DFT-HSE06 predicts that C on O's site next to Sc on Hf's site in HfO2 (Pca21) (in its lowest form at each charge) (remark: not checked against measurements) has a hydrostatic strain-induced shift in formation energy for charge state q = -1 at ΔV/V = -1.5%, with E$_{F}$ at the valence band maximum of 139 meV, a hydrostatic strain-induced shift in formation energy for charge state q = -1 at ΔV/V = +1.5%, with E$_{F}$ at the valence band maximum of -145 meV, a strain-induced shift in formation energy under -2% in-plane biaxial strain on (001), q = -1, E$_{F}$ = E$_{VBM}$ of 63 meV, a strain-induced shift in formation energy under +2% in-plane biaxial strain on (001), q = -1, E$_{F}$ = E$_{VBM}$ of -182 meV, a change in defect formation energy at -1% strain under uniaxial stress along [100], charge state -1, Fermi level at the VBM of -85 meV and a change in defect formation energy at +1% strain under uniaxial stress along [100], charge state -1, Fermi level at the VBM of 69 meV. transition-state theory on HSE06-D3(BJ)//r²SCAN+rVV10 predicts that the ligand transfer F* + CH3COOH → CH3COO* + HF, which hands CH3COO to a top Si atom (originally bonded to 3 O and 1 F) on α-cristobalite SiO$_{2}$(101) with 4.9 × 10¹⁴ F atoms per cm² (1.63 nm² surface cell) (remark: r2SCAN+rVV10 missed its lab check on barriers) has a log10 of the rate in s⁻¹ at which a free site reacts over the barrier with the gas at 1 Torr, 150 °C of -5.8, a log10 of the rate in s⁻¹ at which a free site reacts over the barrier with the gas at 1 Torr, 250 °C of -4.7, a log10 of the rate in s⁻¹ at which a free site reacts over the barrier with the gas at 1 Torr, 350 °C of -3.8, a log10 k$_{ads}$→TS (s⁻¹) at 150 °C, adsorbed state as reactant of 0.7, a log10 k$_{ads}$→TS (s⁻¹) at 250 °C, adsorbed state as reactant of 2.7 and a log10 k$_{ads}$→TS (s⁻¹) at 350 °C, adsorbed state as reactant of 4.1.